Calculated properties

According to HSE03, Au at the Ir position (10-fold site) in ZrIrSn in P-62c, #190 (1 in 12) has an electronic density of states near the Fermi level (within about 0.4 eV) of 0.267 states/eV per atom.
At the r2SCAN+SOC level, the (101) Hf4CuGa surface in P4/mcc, #124 (6.1 Å film) (remark: doubtful: it includes the strain energy of another functional's geometry) shows a surface energy of 1.97 J m-2.
At the DFT (r2SCAN) level, the (001) Ti2Pt3 surface in Cmcm, #63 (6.9 Å film) shows an electronic density of states near the Fermi level (within about 0.2 eV) of 0.629 states/eV per atom.
At the PET-OMat-S (machine-learned potential) level, the (110) surface of Ba3Ga2 in C2/c (12.3 Å film) shows a surface energy of 0.24 J m-2.
According to hybrid DFT (HSE06), the (11-20) BaBePH surface in P3m1, #156 (13.9 Å film) has a film thickness t from the outermost nuclear positions of 13.93 Å and a shortest interatomic distance of 1.436 Å.
According to DFT (r2SCAN), Pt at the Co position (site 5 of 8) in Co8NiAg in P3m1, #156 (4.17% Pt) has an electronic density of states near the Fermi level (within about 0.4 eV) of 0.699 states/eV per atom, a spin polarization near the Fermi level of -62.86 %, a M_tot per cell of 44.34 μB and a maximum site-projected spin moment of 1.985 μB.
According to HISS, the (100) orthorhombic TlO4Cl surface in Pnma, #62 (9.3 Å film) has an electron affinity (EA) of 2.02 eV.
According to DD-r2SCANH, a neutral Cl vacancy (next to 3 Mn) in MgMn2Cl6 in C2/m (36-atom cell) (remark: not the ground state; doubtful) has a calculated maximum bandgap in the neighbourhood of the Fermi energy of 3.278 eV.
According to DFT (PBEsol), a neutral vacancy on the Rb sublattice (6-fold site) in Rb3CrH6 in Fm-3m, #225 (40-atom cell, from the pure elements) has an E_f of 2.00 eV.
According to DFT (PBEsol), the (110) double perovskite CaHe2ZrF6 surface (12.1 Å film) has a surface energy of 0.50 J m-2.
At the hybrid DFT (HSE06) level, Mo at the vanadium position in VInF3 in Pm-3m, #221 (1 in 6) (remark: doubtful) shows a calculated maximum bandgap in the neighbourhood of the Fermi energy of 2.197 eV, a M_tot per cell of 0.250 μB and a maximum site-projected spin moment of 2.459 μB.
At the DFT (r2SCAN) level, Rb2AuBr4 in P4/mmm, #123 shows a formation energy from the elements of -1.35 eV/atom.
At the SevenNet-0 (machine-learned potential) level, a neutral vacancy on the Rh sublattice in CuRhSiS4 in Imma, #74 (56-atom cell, from the pure elements) shows an E_f of 2.08 eV.
At the r2SCAN+rVV10 level, Cu at the Cr position in Cr6AlP in Pm-3, #200 (1 in 24) shows a substitution energy E_sub of 1.54 eV.
According to BEEF-vdW, Br at the Se position in Hf5Se4 in I4/m, #87 (1 in 12) (remark: doubtful: it includes the strain energy of another functional's geometry) has a substitution energy E_sub of 1.30 eV.
According to DFT (r2SCAN), a neutral vacancy on the Si sublattice (next to 2 Si and 2 Te) in a sheet of Si2Te (24-atom cell) has an out-of-plane distance between the outermost atoms of 7.395 Å, a mean outward NN displacement Δr around the defect of -0.344 Å and a displacement d_max of the most displaced host atom of 1.618 Å.